Calculated properties

Within r2SCAN meta-GGA, a (100) slab of manganese(II) oxide (MnO) (I-4m2, no. 119) is found to have a specific surface energy of 1.12 J m-2. Within r2SCAN meta-GGA, the (103) surface of TiMnCo4Ge2 (I41/amd) is found to have a specific surface energy of 2.31 J m-2.